First-principles data

Formula  Space group  Case  Theory  Remark  Result  lab value
TaN  P-6m2, #187  (11-20) slab, 8.7 Å thick  LDA (VWN)  -  density of states within about 0.2 eV of the Fermi energy 0.511 states/eV per atom  -
CuAu-I ordered InGaAs2  -  point defect Se_As, 1 out of 16  DFT (PBE)  -  cell length a 4.234 Å; c lattice constant 6.010 Å; average distance from the impurity site to the 4 nearest atoms 2.699 Å; volume change per atom 1.148 %  -
BaSrBiSb5  P4/mmm  -  DFT (PBE)  doubtful: the cell and its end members may not have kept one structure  ΔE_mix vs. P4/mmm BaSrBi6 and P4/mmm BaSrSb6 -1.309 meV per atom  -
TiVGeSi3  C2, #5  (100) slab, 6.2 Å thick  DFT (PBE)  -  density of states within about 0.2 eV of the Fermi energy 0.708 states/eV per atom  -
CuAgTi3TeP6O24  R3, #146  -  DFT (PBEsol)  doubtful: the cell and its end members may not have kept one structure  ΔE_mix vs. R3 Cu2Ti3TeP6O24 and R3 Ag2Ti3TeP6O24 5.581 meV per atom  -
ScNbC2  R-3m  -  PET-OMAD-S (machine-learned potential)  without LO-TO splitting  ω_max(Γ) 688 cm⁻¹  -
WMoS4  Cm, #8  freestanding sheet, 1-layer slab  PET-MAD-S 1.6+D3(BJ) (machine-learned potential)  -  formation energy per atom -0.95 eV/atom  -
Hf2ZrS6  C2/m, #12  -  PET-OMAD-S+D3(BJ) (machine-learned potential)  -  formation energy per atom -1.71 eV/atom  -
TlGaTe2  I4/mcm, #140  -  BLYP  -  elastic stiffness c44 8.91 GPa; ν (Hill average) 0.293; isotropic aggregate VP 2.325 km/s; S-wave velocity of the polycrystalline material 1.258 km/s; Debye temperature derived from elastic moduli 126.6 K  Debye temperature 155 K (TlSe type)
Ge5Si2C  P3m1, #156  point defect V_C^0, 32-atom supercell  rev-vdW-DF2  -  density of states within about 0.4 eV of the Fermi energy 0.196 states/eV per atom  -
hexagonal close-packed Al  -  (10-10) slab, 19.7 Å thick  DFT (PBE)  -  WF 4.05 eV  Al (Fm-3m): work function 4.1 eV (gate electrode metal)
Sc2AlN3  Immm, #71  (001) slab, 4.6 Å thick  DFT (PBEsol)  -  surface formation energy 3.16 J m⁻²  -
FePSe3  R-3, #148  freestanding sheet, 3L  PBE+D3(BJ)  doubtful  WF 4.80 eV  -
Hf4ZrC5  C2/m, #12  -  r2SCAN+rVV10  -  density of states within about 0.4 eV of the Fermi energy 0.128 states/eV per atom  -
LiSbTe2  P-3m1, #164  (10-10) slab, 14.8 Å thick  hybrid DFT (HSE06)  -  ionisation energy 5.16 eV  -
Pt2GeSi  P2_1/m, #11  -  PET-OMat-S (machine-learned potential)  -  formation energy per atom -0.57 eV/atom  -
InS  P6_3/mmc, #194  freestanding sheet, 1-layer slab  PET-OMAD-S+D3(BJ) (machine-learned potential)  -  energy of cleavage 0.46 J m⁻²  -
chalcopyrite CuInS2  -  (110) slab, 5.8 Å thick  DFT (LDA)  -  computed bandgap 0.91 eV  bulk CuInS2 (I-42d): band gap 1.57 eV
monoclinic ZrO2  P2_1/c, #14  (001) slab, 7.8 Å thick  HSE06@PBE  -  computed bandgap 5.82 eV  bulk ZrO2 (monoclinic, P21/c): band gap 5.83 eV (direct)
NbO  Pm-3m, #221  point defect H_i^0, 24-atom supercell, O-rich conditions  DFT (LDA)  -  energy of formation -0.67 eV  -
InBP2  P3m1, #156  (11-20) slab, 7.2 Å thick  optB86b-vdW  doubtful: it includes the strain energy of another functional's geometry  surface formation energy 0.24 J m⁻²  -
HfNbN2  P-6m2, #187  -  r2SCAN+rVV10  -  density of states within about 0.4 eV of the Fermi energy 0.352 states/eV per atom  -
Co3Pt2Ni3  P-4m2, #115  +0.8% biaxial strain in the (001) plane  DFT (LDA)  -  cell length a 3.598 Å; c lattice constant 7.059 Å  -
FeCoB  Ima2  (010) surface, 5.0 Å film  WC  -  WF 3.45 eV  -